First-principles data

crystal; space group; observed; method; K_0 [GPa]
CrP2O7; No. 2; -; r²SCAN+U; 54
Ni14Mn3Fe6Si7O40; Cm; -; r2SCAN meta-GGA; 205
Zn3PoO6; No. 146; -; r2SCAN meta-GGA; 160
Ni2Fe10O15(SeO3)2; R-3c; -; r²SCAN+U+rVV10; 153
LaCu3FeTc3O12; R-3; -; r²SCAN+U; 220
LaMn2N2; No. 164; -; r2SCAN meta-GGA; 133
Ba2PbWO6; No. 225; -; r2SCAN meta-GGA; 115
barium cuprate; No. 62; BaCuO2 (Im-3m): bulk modulus 114 GPa; r²SCAN+U; 80
Fe3ReO8; No. 1; -; r2SCAN meta-GGA; 29
Tl3FeI5; No. 51; -; r²SCAN+U+rVV10; 19
lanthanum vanadite; No. 62; -; r2SCAN meta-GGA; 178
potassium metatitanate; No. 63; -; r²SCAN+rVV10; 65
TaReB4; No. 187; -; r2SCAN meta-GGA; 304
Be2SbO3F; R3; -; r²SCAN+rVV10; 94
HoRh3B2; No. 191; -; r2SCAN meta-GGA; 229
LiFe3Ni3SiP3; No. 187; -; r2SCAN meta-GGA; 148